DFT results

[HSE06 (partly with r2SCAN force constants) + T-matrix and Boltzmann transport] diamond cubic Si (space group Fd-3m), S on Si's site, charge +2, no free-carrier scattering (remark: the same calculation in r2SCAN missed its lab check on dopants that give free carriers; from a small supercell, whose images affect the defect strongly): κ_lat(300 K) at a defect concentration of 1×10¹⁷ cm⁻³ = 174 W/(m·K), lattice component of the thermal conductivity at 300 K with 1 × 10¹⁸ defects per cm³ = 173 W/(m·K), κ_lat(300 K) at a defect concentration of 1×10¹⁹ cm⁻³ = 167 W/(m·K), lattice contribution to the thermal conductivity at 300 K with 1 × 10²⁰ defects per cm³ = 133 W/(m·K), lattice thermal conductivity (LTC) with 1 × 10^21 defects/cm^3 at T = 300 K = 71.3 W/(m·K)
[PBEsol (partly with r2SCAN force constants) + T-matrix and Boltzmann transport] 4H-SiC, iron incorporated on the silicon sublattice, 4H polytype, hexagonal (h) Si site, neutral, 1e20 defects/cm³, averaged over directions (remark: the same calculation in r2SCAN missed its lab check; from a small supercell, whose images affect the defect strongly): phonon thermal conductivity at 300 K with mean free paths limited to 20 nm by boundary scattering = 25.1 W/(m·K), phonon thermal conductivity at 300 K with mean free paths limited to 100 nm by boundary scattering = 55.4 W/(m·K), phonon thermal conductivity at 300 K with mean free paths limited to 1000 nm by boundary scattering = 114 W/(m·K)
[PBEsol (partly with r2SCAN force constants) + Boltzmann transport (3- and 4-phonon and isotope scattering)] zinc blende GaSb (space group No. 216) (remark: the host's gap nearly or wholly closes in this functional; only informally compared with measurements): phonon thermal conductivity at 300 K with mean free paths limited to 20 nm by boundary scattering = 4.12 W/(m·K), phonon thermal conductivity at 300 K with mean free paths limited to 100 nm by boundary scattering = 9.43 W/(m·K), phonon thermal conductivity at 300 K with mean free paths limited to 1000 nm by boundary scattering = 19.6 W/(m·K)
[PBEsol (partly with r2SCAN force constants) + T-matrix and Boltzmann transport] 2H-AlN, arsenic incorporated on the aluminum sublattice, charge -2, As relaxed off the site, no free-carrier scattering, 1e20 defects/cm³, averaged over directions (remark: the same calculation in r2SCAN missed its lab check on dopants that give free carriers; the defect's scattering is probably a little low; from a small supercell, whose images affect the defect strongly): phonon thermal conductivity at 300 K with mean free paths limited to 20 nm by boundary scattering = 23.1 W/(m·K), phonon thermal conductivity at 300 K with mean free paths limited to 100 nm by boundary scattering = 39.8 W/(m·K), phonon thermal conductivity at 300 K with mean free paths limited to 1000 nm by boundary scattering = 54.6 W/(m·K)
[r2SCAN + T-matrix and Boltzmann transport] ZnInGaO4 (space group No. 160), cobalt incorporated on the indium sublattice, ordered model, neutral, 1e20 defects/cm³, averaged over directions (remark: this method missed its lab check; the real, disordered material conducts heat much less well): κ_L (300 K, defect mass perturbation only) = 23.8 W/(m·K), κ_L (300 K, defect IFC perturbation only) = 23.5 W/(m·K)
[PBEsol (partly with r2SCAN force constants) + T-matrix and Boltzmann transport] bixbyite In2O3 (space group No. 206), chlorine incorporated on the oxygen sublattice, charge +1, no free-carrier scattering, 1e20 defects/cm³ (remark: the same calculation in r2SCAN missed its lab check on dopants that give free carriers): κ_L (300 K, defect mass perturbation only) = 12.8 W/(m·K)
[r2SCAN + T-matrix and Boltzmann transport] C (space group Fd-3m), Se on C's site, charge +2, no free-carrier scattering (remark: this method missed its lab check on dopants that give free carriers; rough, as it's largely extrapolated to long waves): lattice thermal conductivity (LTC) with 1 × 10^21 defects/cm^3 at T = 300 K = 164 W/(m·K)
[r2SCAN + T-matrix and Boltzmann transport] zinc blende GeSi, selenium incorporated on the germanium sublattice, ordered model, charge +2, no free-carrier scattering, 1e20 defects/cm³ (remark: this method missed its lab check on dopants that give free carriers; the real, disordered material conducts heat much less well): κ_L (300 K, defect mass perturbation only) = 126 W/(m·K), κ_L (300 K, defect IFC perturbation only) = 96.2 W/(m·K)
[HSE06 (partly with r2SCAN force constants) + T-matrix and Boltzmann transport] β-Ga2O3 (space group C2/m), P on O's site, threefold (two tetrahedral Ga neighbors) O site, charge +1, P relaxed off the site, no free-carrier scattering, 1e20 defects/cm³, axes b < c < a (remark: the same calculation in r2SCAN missed its lab check on dopants that give free carriers; the defect's scattering is probably a little low): a-axis phonon thermal conductivity at 300 K = 10.3 W/(m·K), phonon thermal conductivity in the b direction at 300 K = 15.6 W/(m·K), lattice contribution to the thermal conductivity normal to both the a and b axes at 300 K = 13.9 W/(m·K)
[HSE06 (partly with r2SCAN force constants) + T-matrix and Boltzmann transport] zinc blende GaAs, chromium incorporated on the gallium sublattice, charge -1, 4 unpaired electrons, no free-carrier scattering, 1e20 defects/cm³ (remark: the same calculation in r2SCAN missed its lab check on dopants that give free carriers; the defect's scattering is probably a little low; leaves out scattering by the defect's spin or reorientation; rough, as its electronic state depends on the k-points): phonon thermal conductivity at 300 K with mean free paths limited to 20 nm by boundary scattering = 5.71 W/(m·K), phonon thermal conductivity at 300 K with mean free paths limited to 100 nm by boundary scattering = 10.2 W/(m·K), phonon thermal conductivity at 300 K with mean free paths limited to 1000 nm by boundary scattering = 14.2 W/(m·K)
[PBEsol (partly with r2SCAN force constants) + T-matrix and Boltzmann transport] zinc blende AlAs, titanium incorporated on the aluminum sublattice, charge +1, no free-carrier scattering, 1e20 defects/cm³ (remark: the same calculation in r2SCAN missed its lab check on dopants that give free carriers; the defect's scattering is probably a little low): phonon thermal conductivity at 300 K with mean free paths limited to 20 nm by boundary scattering = 6.19 W/(m·K), phonon thermal conductivity at 300 K with mean free paths limited to 100 nm by boundary scattering = 12.6 W/(m·K), phonon thermal conductivity at 300 K with mean free paths limited to 1000 nm by boundary scattering = 22.6 W/(m·K)
[PBEsol (partly with r2SCAN force constants) + T-matrix and Boltzmann transport] wurtzite ZnO (space group P63mc), vacancy on Zn's site, charge -2, no free-carrier scattering, 1e20 defects/cm³ (remark: the same calculation in r2SCAN missed its lab check on dopants that give free carriers; the defect's scattering is probably a little low; a lower structure may have been missed; this charge state may not be the stable one; rough, as an atom is too loosely held to be harmonic): phonon thermal conductivity normal to the c-axis at 300 K = 19.9 W/(m·K), lattice thermal conductivity along the c axis at 300 K = 24.3 W/(m·K)